DFT results

Q: What does derived from AFQMC on cohesion (with the RPA's size correction) give for cubic Rb3AsS4 (rubidium thioarsenate) (I-43m)?
A: The correlation contribution to E_coh is 1.39 eV atom⁻¹.

Task: estimate the derived from AFQMC on cohesion (with the RPA's size correction) result for tetragonal LiAlO2 (lithium metaaluminate) (I-42d).
Answer: correlation contribution to E_coh 1.63 eV atom⁻¹